{"compound": "Al₂MgGeN₄", "space_group": "No. 6", "system": "S replacing N (next to 1 Al, 1 Ge and 2 Mg), 1 out of 16", "method": "PBEsol", "net magnetic moment of the simulation cell (spin only) [Bohr magnetons]": 0.926, "largest atomic spin magnetic moment [Bohr magnetons]": 0.121}
{"compound": "MoIr3", "space_group": "P63/mmc", "system": "(10-10) surface, 9.5 Å film", "method": "PBEsol", "mean density of states in a window of roughly ±0.2 eV centred on EF [states/eV per atom]": 0.652}
{"compound": "Rh₆ZrGe₄", "space_group": "No. 187", "method": "optB88-vdW", "mean density of states in a window of roughly ±0.4 eV centred on EF [states/eV per atom]": 0.478}
{"compound": "GaZn₄Ba₅", "space_group": "No. 123", "method": "MACE-MPA-0 (machine-learned potential)", "softest optical mode frequency at q = 0 (negative if unstable) [cm^-1]": 29.19}
{"compound": "Rh₂YCa", "space_group": "No. 123", "system": "(1 1 0) facet, film 9.5 angstroms in thickness", "method": "r²SCAN+D3(BJ)-ATM", "surface energy [J/m^2]": 1.49}
{"compound": "RhMo₂Ta₃", "space_group": "No. 65", "system": "(0 1 0) facet, film 13.4 angstroms in thickness", "method": "HSE06", "work function [eV]": 4.91}
{"compound": "CdBeO₂", "space_group": "No. 122", "system": "(1 1 0) facet, film 6.5 angstroms in thickness", "method": "PBEsol", "E_vac − E_VBM [eV]": 5.95}
{"compound": "CaMg5Sn6", "space_group": "C2/m", "method": "rev-vdW-DF2", "mean density of states in a window of roughly ±0.4 eV centred on EF [states/eV per atom]": 0.415}
{"compound": "MoBiN₃", "space_group": "No. 15", "method": "PET-MAD-S 1.6 (machine-learned potential)", "cell volume per atom [Å³/atom]": 16.4}
{"compound": "L12 InPt₃", "space_group": "No. 221", "method": "r²SCAN+rVV10", "mean density of states in a window of roughly ±0.4 eV centred on EF [states/eV per atom]": 0.665}
{"compound": "AlCoTi", "space_group": "No. 189", "system": "(10-10) facet, film 8.0 angstroms in thickness", "method": "r2SCAN", "work function [eV]": 4.35}
{"compound": "Zn2In3", "system": "(100) film, about 11 Å thick", "method": "PBEsol", "lattice parameter a [Å]": 4.143, "cell length b [Å]": 7.176, "mean nearest-neighbor separation [Å]": 2.726, "thickness t measured between outermost atomic centres [Å]": 9.460}
{"compound": "Al2PAs", "space_group": "P3m1", "system": "Si substituting for Al (site 5 of 8), 1 in 32", "method": "LDA", "remark": "doubtful: the moment doesn't fit the electron count, so bands are partly filled on this k-mesh", "net magnetic moment of the simulation cell (spin only) [Bohr magnetons]": 0.551, "largest atomic spin magnetic moment [Bohr magnetons]": 0.062}
{"compound": "Al₂GaCu₉", "space_group": "No. 123", "system": "Si replacing Al, 1 out of 8", "method": "PET-OMat-S (machine-learned potential)", "substitution energy [eV]": 0.56}
{"compound": "Al₈Nb₃Ti", "space_group": "No. 8", "method": "r2SCAN", "average distance between Ti and its 12 nearest neighbours [Å]": 2.837, "average distance between Nb and its 12 nearest neighbours [Å]": 2.848}
{"compound": "SnTa₂", "space_group": "No. 139", "system": "(1 0 1) facet, film 9.8 angstroms in thickness", "method": "HSE06", "theoretical band gap Eg [eV]": 0.00}